Computed values

formula; case; theory; remark; result
amorphous InGaZnO4; O atom (bonded to 2 In, 1 Ga and 1 Zn at 1.91 to 2.44 Å), defect-free, quenched sample 7; r2SCAN with semicore states; "such values missed their lab check; a learned potential made the glass"; ¹⁷O quadrupole coupling constant (C_Q) -3.54 MHz
a-In–Ga–Zn–O with cation ratio In:Ga:Zn = 2:1:2; "O atom (bonded to 1 In, 1 Ga and 1 Zn; 3.13 Å from the defect) at interstitial H (charge -1; as H on metal; nearest metals Zn at 1.8 Å, In at 1.9 Å, Zn at 2.4 Å, In at 3.3 Å and Zn at 3.4 Å)"; r²SCAN; "such values missed their lab check; a learned potential made the glass; usually not the lowest form at this charge"; "¹⁷O quadrupole coupling constant (C_Q) 4.30 MHz; η (EFG) 0.51"
a-In–Ga–Zn–O with cation ratio In:Ga:Zn = 2:1:1; "O atom (bonded to 1 In, 1 Ga and 2 Zn; 3.40 Å from the defect) at an O vacancy (charge 0; the missing O was bonded to 1 In, 1 Ga and 1 Zn; nearest metals Zn at 1.5 Å, Ga at 1.7 Å, In at 2.1 Å, Ga at 2.9 Å and Zn at 3.5 Å)"; HSE06 on r2SCAN geometries; "such values missed their lab check; a learned potential made the glass"; ¹⁷O quadrupole coupling constant (C_Q) -2.34 MHz
a-In–Ga–Zn–O with cation ratio In:Ga:Zn = 3:1:1; O atom (bonded to 3 In and 1 Zn at 2.08 to 2.31 Å), defect-free, quenched sample 4; r2SCAN with semicore states; "such values missed their lab check; a learned potential made the glass"; ¹⁷O quadrupole coupling constant (C_Q) 2.70 MHz